Computed values

Task: estimate the PET-OMat-S (machine-learned potential) result for FeIr2Rh in I-4m2 (at 4 GPa) (remark: without LO-TO splitting).
Answer: maximum zone-center phonon frequency (no LO-TO splitting) 227 1/cm

Q: What does rVV10 give for NiTe in R-3m (ε_[1-100] = +2%, uniaxial) (remark: without LO-TO splitting)?
A: The maximum zone-center phonon frequency (no LO-TO splitting) is 228 1/cm.

Q: What does PBEsol give for rhombohedral LaGaO3 in R-3c (+3.6% biaxial strain in the (0001) plane, other dimensions held) (remark: without LO-TO splitting)?
A: The maximum zone-center phonon frequency (no LO-TO splitting) is 605 1/cm.

Q: What does r2SCAN give for Ti₃Mo₂Pt in P4/mmm (2 GPa) (remark: without LO-TO splitting)?
A: The maximum zone-center phonon frequency (no LO-TO splitting) is 304 1/cm.

Task: estimate the r2SCAN result for Zr₅W in C2/m (remark: without LO-TO splitting).
Answer: maximum zone-center phonon frequency (no LO-TO splitting) 198 1/cm

Task: estimate the LDA result for ordered AuBr₁.₅Cl₀.₅ in Pm (8 GPa) (remark: without LO-TO splitting).
Answer: maximum zone-center phonon frequency (no LO-TO splitting) 269 1/cm

Task: estimate the MACE-MPA-0 (machine-learned potential) result for V₂MoSi₂ in P4/mbm (remark: without LO-TO splitting).
Answer: maximum zone-center phonon frequency (no LO-TO splitting) 459 1/cm

Task: estimate the PET-OMAD-S (machine-learned potential) result for Pb₃Ge₇ in R3m (remark: without LO-TO splitting).
Answer: maximum zone-center phonon frequency (no LO-TO splitting) 276 1/cm